{"compound": "melt-quenched amorphous InGaZnO₄ (quench rate 3 K/ps)", "system": "O atom (bonded to 2 In and 2 Ga; 2.91 Å from the defect) at an O vacancy holding one H (charge +1; as H on metal; the missing O was bonded to 3 In; nearest metals In at 2.1 Å, In at 2.1 Å, In at 2.2 Å, Zn at 2.9 Å and Ga at 3.4 Å)", "method": "DFT-r2SCAN", "remark": "such values missed their lab check; a learned potential made the glass", "¹⁷O quadrupole coupling C_Q (eQV_zz/h) [MHz]": -3.59, "asymmetry ηQ of the quadrupole coupling tensor": 0.20}